DFT results

According to one-shot HSE06 on r2SCAN+rVV10 orbitals and geometries, a free-standing 6-cation-layer (01$\bar{1}$1) slab of hexagonal P-3m1 La$_{2}$O$_{3}$ (indexed on a 3.9 × 3.9 × 6.1 Å cell, 2×1 cell, with 1 × (3 O replaced by 2 N) on each face per 55 Å² cell) (remark: not checked against measurements) has a surface energy (mean of both faces, relative to the crystal and free NH3 and H2O at 0 K) of 2.68 J/m², an energy relative to the bulk hexagonal (P-3m1) phase and free NH3 and H2O at 0 K of 762.8 meV per cation, an energy change from the bare film (per 3 O replaced by 2 N, taking up NH3 and giving off H2O, negative if favorable) of 6.853 eV and a change in ionisation energy from the bare film (from the bulk band edge, mean of both faces) of -0.79 eV. According to LDA on r2SCAN+rVV10 geometries, a free-standing (110) film of 8 cation layers cut from polar orthorhombic (Pca21) HfO2 (polar axis c, at +3% biaxial strain, bare) (remark: not checked against measurements; it may have no barrier to the lower form; only metastable) has a surface energy (mean of both faces, relative to the equally strained crystal) of 1.71 J/m², an energy relative to the bulk monoclinic (P21/c) phase without strain of 685.5 meV per cation and a magnitude of the difference between its faces' vacuum levels of 0.00 eV.